First-principles data

film of Pd(001) on Si2N2O(110) (sinoite structure) by r2SCAN+rVV10 -> interfacial distance 1.72 Å
Pm-3m RuAl(111) on P-3m1 Ge2As2Te5(0001) by r2SCAN+rVV10 -> smallest cross-interface atomic separation 2.58 Å, dipole potential step across the interface -0.08 eV
tetragonal ZnSiAs2(100) with a cubic GaAs(100) overlayer, fit 3 by r2SCAN+rVV10 with HSE06 band edges (remark: not checked against measurements) -> E_v(film) - E_v(substrate) 0.12 eV, E_c(film) - E_c(substrate) -0.27 eV
Pmmn Cu3Sn(100) on Im-3m Ra(110) by r2SCAN+rVV10 -> work of interfacial separation 1.39 J/m2, smallest cross-interface atomic separation 3.18 Å, Φ(film) − Φ(substrate) 2.32 eV